Calculated properties

1. monoclinic Ag2SnTe3 (space group Cc, #9): TASK computed width of the largest electronic gap close to EF 1.077 eV, computed ε(lowest unoccupied) − ε(highest occupied) 0.249 eV; vs measured: Ag2SnTe3 (phase not stated): band gap = 0.08 eV (electrical)
2. monoclinic Y6ScGaN8 (space group P2/m, #10), neutral interstitial nitrogen (N(i)), pure-element reservoirs, 32-atom supercell: DFT-PBEsol E_f 1.48 eV
3. orthorhombic FeSb2 (iron diantimonide) (space group Pnnm, #58), (010)-oriented surface, slab thickness = 16.1 Å: DFT-r2SCAN (remark: doubtful) vacuum work function 4.78 eV
4. tetragonal Y5Zn2Bi (space group I4/mcm, #140): DFT-PBEsol electronic density of states near the Fermi level (within about 0.4 eV) 0.948 states/eV per atom
5. rhombohedral Ca2IrRh3 (space group R-3m, #166), neutral rhodium antisite on the iridium site (Rh(Ir)), pure-element reservoirs, 24-atom supercell: optB88-vdW (remark: doubtful: it includes the strain energy of another functional's geometry) E_f 0.13 eV
6. orthorhombic In2BiTe (space group Cmcm, #63), (001)-oriented surface, slab thickness = 15.3 Å: WC vacuum work function 4.23 eV
7. Ruddlesden-Popper barium orthostannate, sodium at the tin position (Na(Sn)), 1 in every 5 substituted: r2SCAN+D3(BJ)-ATM (remark: doubtful: differences from other cells or methods may come from unequal k-meshes, smearings or other settings) largest local magnetic moment (spin contribution) 0.733 Bohr magnetons
8. cubic Rb2ReBr6 (space group Fm-3m, #225): DFT (LDA) (remark: not the ground state) computed electronic band gap 0.55 eV
9. NbMoS2Se2 (space group Imm2), N substituting for S (next to 3 Nb), 1 in 8: rVV10 electronic density of states near the Fermi level (within about 0.4 eV) 0.321 states/eV per atom
10. tetragonal Nb5CrMn4 (space group P4/mmm, #123), (101)-oriented surface, slab thickness = 11.9 Å: DFT-r2SCAN total magnetic moment per atom 0.50 μ_B/atom
11. orthorhombic BaMgTe2O7 (space group Ama2, #40), lanthanum at the barium position (La(Ba)), 1 in every 4 substituted: DFT-PBEsol ΔE_sub -0.72 eV
12. monoclinic HfVS2Se2 (space group Cm, #8): r2SCAN+D3(BJ) a-axis length 13.44 angstrom, cell parameter along the b axis 3.522 angstrom, c-axis lattice parameter 6.101 angstrom, calculated density 5.824 g cm⁻³, average nearest-neighbor distance 2.467 angstrom, β (conventional cell) 116.9 °
13. rhombohedral Ta2NbMoC3 (space group R3m, #160): DFT-r2SCAN a-axis length 3.098 angstrom, c-axis lattice parameter 30.48 angstrom
14. orthorhombic MoCoGe4 (space group Pmc2_1, #26), neutral interstitial molybdenum (Mo(i)), pure-element reservoirs, 24-atom supercell: MACE-MPA-0 (machine-learned potential) E_f 1.69 eV
15. Y2CuTe, thin film exposing the (010) face, ~11 Å thick, indexed on the ordered crystal's axes, outermost Te replaced by Se: vdW-DF vacuum work function 3.31 eV
16. rhombohedral NaSr2InBr6 (space group R3, #146), neutral bromine-site vacancy (V(Br)) (site 2 of 2), pure-element reservoirs, 30-atom supercell: SCAN (remark: doubtful: it includes the strain energy of another functional's geometry) E_f 3.95 eV
17. CV2 (space group P-3m1), Ag substituting for V, 1 in 18: DFT-r2SCAN a-axis length 2.893 angstrom, c-axis lattice parameter 4.529 angstrom, average distance from the impurity site to the 3 nearest atoms 2.244 angstrom, lattice volume change on a per-atom basis 1.796 %
18. trigonal NbSn4S8Se2 (space group P-3m1, #164): HSE06+D3(BJ) electronic density of states near the Fermi level (within about 0.4 eV) 0.124 states/eV per atom
19. Ru2CoAl3 (space group P4/nmm): HISS electronic density of states near the Fermi level (within about 0.4 eV) 0.319 states/eV per atom
20. triclinic Zr2Ti4MoN7 (space group P-1, #2), neutral nitrogen-site vacancy (V(N)) (next to 2 Mo and 4 Ti), 42 atoms per supercell: HSEsol electronic density of states near the Fermi level (within about 0.4 eV) 0.255 states/eV per atom
21. monoclinic Au8InSn2 (space group C2/m, #12), (100)-oriented surface, slab thickness = 22.1 Å: DFT-r2SCAN vacuum work function 4.55 eV
22. monoclinic HfZr2TaS8 (space group C2/m, #12), phosphorus at the sulfur position (P(S)) (site 3 of 4), 1 in every 16 substituted: PET-OMat-S (machine-learned potential) (remark: doubtful: it includes the strain energy of another functional's geometry) ΔE_sub 2.38 eV
23. La2BiFeO6 (space group R3), neutral Bi-on-La antisite (site 2 of 2), 30-atom cell: DFT-r2SCAN computed width of the largest electronic gap close to EF 1.608 eV, computed ε(lowest unoccupied) − ε(highest occupied) 1.608 eV
24. tetragonal SrCoNiP2 (space group I-4m2, #119): OFR2 electronic density of states near the Fermi level (within about 0.2 eV) 0.764 states/eV per atom, spin polarization near EF -19.53 %, largest local magnetic moment (spin contribution) 0.670 Bohr magnetons